r²SCAN run on rhombohedral ordered Mg0.5Zn0.5O (R-3m, No. 166), -0.75% strain applied along the [0001] axis finished: lowest zone-centre optic mode frequency (negative when imaginary) = 171.1 1/cm, one-third of the trace of the high-frequency dielectric tensor = 3.703
GGA-PBE run on tetragonal CsBaClI2 (P4/mmm, No. 123) finished: calculated density = 3.317 g cm⁻³, ⟨dNN⟩ = 3.472 Å, lattice parameter along the a axis = 6.851 Å, unit-cell parameter c = 5.966 Å, Ba-site bond length averaged over the 6 nearest neighbours = 3.278 Å
DFT-LDA run on monoclinic Ni3Ag3Sn2 (Pm, No. 6), +2% (001) biaxial strain finished: atomic volume = 15 A^3/atom
GGA-PBE run on cubic Rb4SeS4 (P-43m, No. 215) finished: incompressibility = 13 GPa